Computed values

With HSE06-D3(BJ)//r²SCAN+rVV10, we obtain for the reaction F* + HfCp(NMe2)3 → NMe2* + Hf(C5H5)F(NMe2)2 (HfCp(NMe2)3 = (cyclopentadienyl)tris(dimethylamido)hafnium) on amorphous HfO2 surface with 6.7 F atoms per nm² (1.19 nm² supercell) (remark: not checked against measurements; one patch of a glass that a learned potential made; the slab has a lower form) a ΔEr for forming the adsorbed products from the non-interacting reactants of -1.84 eV, a ΔE, separated reactants → separated products of -0.23 eV and an energy required to desorb the gaseous product of 1.60 eV.